{"formula": "monoclinic HfO2(001) on amorphous SiO2", "case": "Hf atom (bonded to 6 O at 1.92 to 2.22 Å; 4.0 Å from the defect's centre; 1.7 Å into the monoclinic HfO2 from the interface) at interstitial H (charge +1; 0.5 Å into the amorphous SiO2 from the interface) in a stack", "xc": "r²SCAN ΔSCF on HSE06 geometries", "remark": "atoms' shifts narrowly missed their lab check; one small model of the interface; the frozen core made Hf's shifts 21% too large in test molecules", "defect-induced shift in the Hf 4f binding energy of the same atom [eV]": 0.31}
{"formula": "a-HfO₂-coated a-Al₂O₃", "case": "Hf atom (bonded to 7 O at 1.99 to 2.43 Å; 2.7 Å from the defect's centre; 1.0 Å into the amorphous HfO2 from the interface) at interstitial H (charge +1; 0.7 Å into the amorphous HfO2 from the interface) in a stack", "xc": "HSE06 ΔSCF", "remark": "atoms' shifts narrowly missed their lab check; one small model of the interface; includes a wider rearrangement of the stack; the frozen core made Hf's shifts 21% too large in test molecules", "defect-induced shift in the Hf 4f binding energy of the same atom [eV]": 0.28}
{"formula": "monoclinic hafnium oxide", "sg": "P2₁/c", "case": "pair made of a carbon atom occupying an oxygen lattice site and a lithium interstitial, charge -1, on the O site with 4 Hf at 2.14 to 2.25 Å, atom: Hf with 6 O at 2.11 to 2.31 Å, 1 C at 2.13 Å and 1 Li at 2.40 Å, 2.1 Å from the defect", "xc": "r²SCAN ΔSCF", "remark": "such values missed their lab check, which had only other elements; the frozen core may make Hf's shifts 10 to 20% too large", "change in hafnium 4f binding energy from its perfect-crystal value [eV]": -1.24, "initial-state component of the hafnium 4f XPS chemical shift, referenced to the defect-free host [eV]": -0.88, "ΔE_B(Hf 4f) due to final-state effects (vs. the pristine host) [eV]": -0.36}